| Compound | Space group | Case | Theory | Result |
|---|---|---|---|---|
| ScHf2Rh4Zn | R-3m | - | r²SCAN | lattice parameter along the a axis 4.486 Å; unit-cell parameter c 22.05 Å |
| C40 CrSi2 | P6222 | Sc_Cr center, 1 out of 9 | r²SCAN | lattice parameter along the a axis 4.452 Å; unit-cell parameter c 6.325 Å; avg. dopant–NN distance (10 neighbors) 2.589 Å; volume change per atom 4.101 % |